First-principles data

GGA-PBEsol run on intermetallic BaPd2Al (space group No. 59) (remark: doubtful) finished: density of states within about 0.2 eV of the Fermi energy = 0.418 states/eV per atom
SG4 run on Cd5SSe3Te (space group No. 44) finished: orientationally averaged effective hole mass (harmonic average) = 0.165 mₑ
GGA-PBEsol run on wurtzite SiGe (space group P63mc) finished: atomic volume = 21 A^3/atom
GGA-PBEsol run on PbGe7 (lead germanide) (space group No. 121) finished: compression modulus = 59 GPa
AK13 run on BaAs (barium arsenide) (space group No. 189) finished: orientationally averaged effective hole mass (harmonic average) = 1.114 mₑ
B1WC run on MgCdS2 (magnesium cadmium sulfide) (space group No. 160), -0.5% strain applied along the [0001] axis finished: calculated minimum direct band gap = 2.869 eV
EV93 run on Hf2VS3Te3 (space group No. 156), lattice fixed to that of Hf2NbS3Te3 finished: density of states within about 0.2 eV of the Fermi energy = 0.443 states/eV per atom, spin polarization near the Fermi level = 50.94 %, largest local spin magnetic moment μ_spin = 1.591 Bohr magnetons
OFR2 run on PtTe (platinum telluride) (space group No. 166), (0001)-plane biaxial strain: -0.8% finished: density of states within about 0.2 eV of the Fermi energy = 0.467 states/eV per atom, Fermi-surface average of vF = 7.847 10⁵ m/s
HLE16 run on MgCdSi2Sb4 (space group I-4) (remark: doubtful) finished: direction-averaged optical dielectric constant = 12.09, direction-averaged n(0) = 3.477
N12 run on LiCd2InTe4 (space group I-42m) finished: single-crystal elastic constant C33 = 43.17 GPa, single-crystal elastic constant C44 = 18.12 GPa, Poisson's ratio (Voigt–Reuss–Hill average) = 0.315, vL (polycrystal) = 3.026 km/s, polycrystalline shear wave velocity = 1.573 km/s, elastic Debye temperature θD = 162.2 K
PET-MAD-S 1.6 (machine-learned potential) run on GeSi9 (space group No. 160) finished: compression modulus = 86 GPa
r²SCAN run on TiO2 (titanium oxide) (space group No. 72) finished: static relative permittivity = 8 [lab value: TiO2 (rutile, P42/mnm): static permittivity 100 (static)]
r²SCAN run on Ga2AlN2As (space group No. 156) (remark: doubtful) finished: unscreened plasma frequency along c = 1.802 eV, c-axis resistivity–mean free path product = 84.79 10⁻¹⁶ Ω m²
GGA-PBEsol run on Ta2V4CN2 (space group No. 5) finished: compression modulus = 281 GPa
TASK run on Pb3HgS4 (lead mercury sulfide) (space group No. 123) finished: density of states within about 0.2 eV of the Fermi energy = 0.037 states/eV per atom
mBEEF run on GeSiC2 (space group No. 115), (001)-plane biaxial strain: +2% finished: elastic strain energy = 13.52 meV atom⁻¹, half-trace of the in-plane stress tensor (compression negative) = 8.727 GPa
HSE run on HfRuCoP2 (hafnium ruthenium cobalt phosphide) (space group No. 119) finished: density of states within about 0.2 eV of the Fermi energy = 0.287 states/eV per atom
MS-PBEl run on YPt3P (yttrium platinum phosphide) (space group No. 99), (001)-plane biaxial strain: -2% finished: density of states within about 0.2 eV of the Fermi energy = 0.365 states/eV per atom, elastic strain energy = 13.75 meV atom⁻¹, half-trace of the in-plane stress tensor (compression negative) = -6.698 GPa
evGW0@r2SCAN run on PdPbF6 (palladium lead fluoride) (space group No. 148), (0001)-plane biaxial strain: -1% finished: calculated electronic band gap = 5.0 eV
HSE run on Ta2Se3 (tantalum selenide) (space group No. 11), (010)-plane biaxial strain: -3% finished: atomic volume = 19 A^3/atom
HSE run on Ba2OsBiO6 (barium osmium bismuth oxide) (space group No. 148) (remark: not the ground state) finished: calculated electronic band gap = 2.2 eV
HSE run on intermetallic BaNiZn (space group No. 194) finished: density of states within about 0.2 eV of the Fermi energy = 0.511 states/eV per atom
r²SCAN run on intermetallic Co4NiPtGa6 (space group No. 139), under 5 GPa finished: atomic volume = 12 A^3/atom
r²SCAN run on intermetallic Hf4GaPb (space group No. 97) finished: D_calc = 12.88 g/cm^3, average nearest-neighbour interatomic distance = 2.847 Å, cell length a = 6.846 Å, lattice parameter c = 5.451 Å, ⟨d⟩ from the Ga site to its 10 NNs = 2.898 Å